DFT results

formula, symmetry, method, remark, BaGa5–BaAu5 mixing energy (P6/mmm endmembers as reference) [meV/atom]
Au3BaGa2, P-3m1, DFT-LDA, doubtful: the cell and its end members may not have kept one structure, -221.1